We ran r²SCAN on SrCu2Al9 in I41/amd and found that its absorption of a small sphere in water (400 to 700 nm) is 8.6 μm²/μm³ and its absorption of a small sphere in water (700 to 1350 nm) is 1.9 μm²/μm³.
We ran r²SCAN on BaCuP2O7 in P-1 and found that its elastic constant (C24) is -4.0 GPa, its elastic constant (C25) is 7.0 GPa, its elastic constant (C26) is 2.0 GPa, its elastic constant (C34) is 4.6 GPa, its elastic constant (C35) is -2.0 GPa and its elastic constant (C36) is -3.4 GPa.
When Nb2Ir2Au in P4/mbm is calculated with r²SCAN, the interband ε2 (3 eV) is 21 and the interband ε2 (5 eV) is 16.
When Ti2NiCu3 in Fddd is calculated with r²SCAN, the absorption of a small sphere in water (400 to 700 nm) is 13 μm²/μm³ and the absorption of a small sphere in water (700 to 1350 nm) is 4.8 μm²/μm³.
We ran r²SCAN on RhS2 in Pa-3 and found that its shear modulus is 47.4 GPa, its Young's modulus is 127 GPa, its Poisson ratio is 0.34, its density is 5.87 g/cm³, its hydrostatic bulk modulus is 134 GPa and its universal anisotropy index is 0.05.
We ran r2SCAN+U on Y4MgMn3O12 in P-1 and found that its mean Bader basin volume (Y) is 12.0 Å³, its mean Bader basin volume (Mg) is 4.4 Å³, its mean Bader basin volume (Mn) is 7.2 Å³ and its mean Bader basin volume (O) is 12.3 Å³.
When YMg9Zn2 in I41/amd is calculated with r²SCAN, the wavelength (dip in reflectance) is 600 nm and the reflectance (dip in reflectance) is 74 %.
When Mg7Pd2Zn2 in C2/m is calculated with r²SCAN, the field gradient Vzz (Pd) is -2.09 ×10²¹ V/m², the field gradient's asymmetry (Pd) is 0.24, the quadrupole coupling size (Pd) is 33.3 MHz, the highest NQR line (Pd) is 9.88 MHz, the field gradient Vzz (Zn) is -3.56 ×10²¹ V/m² and the field gradient's asymmetry (Zn) is 0.96.
We ran r²SCAN on BaAu4Al8Ge in P4mm and found that its formation energy is -0.53 eV/atom.
We ran r²SCAN on Sc4CoRu2Sn in R-3m and found that its states at the Fermi level is 0.30 per eV per atom.
When BaAg2InGa in Imm2 is calculated with r²SCAN, the plasma frequency is 4.26 eV, the rms Fermi velocity is 6.95 ×10⁵ m/s, the resistivity times mean free path is 20.2 ×10⁻¹⁶ Ω m², the lowest plasma frequency is 3.94 eV, the highest plasma frequency is 4.51 eV and the resistivity times mean free path along best axis is 17.3 ×10⁻¹⁶ Ω m².
We ran r2SCAN+rVV10 on La2MgN in Imma and found that its states at the Fermi level per eV per atom of its element (La 5d) is 1.15, its states at the Fermi level per eV per atom of its element (La 4f) is 0.085 and its states at the Fermi level per eV per atom of its element (N 2p) is 0.081.
We ran HSE on Na3MnOS3 in Cmc21 and found that its computed least direct gap is 1.79 eV.
We ran r²SCAN on Hf11Co4Al9 in Cmmm and found that its magnetic moment is 0.00 μB/atom.
We ran r²SCAN on VFeNiPt in I-4m2 and found that its nearest neighbours (Fe–Pt) is 2.63 Å and its nearest neighbours (V–Ni) is 2.63 Å.
We ran r2SCAN+rVV10 on WTe2 in P-6m2 and found that its electron density of states mass is 2.5 m_e, its effective density of conduction states at 300 K is 9.7e+19 per cm³, its distance to the next conduction band is 0.73 eV, its hole mass is 0.65 m_e, its hole density of states mass is 1.3 m_e and its effective density of valence states at 300 K is 3.7e+19 per cm³.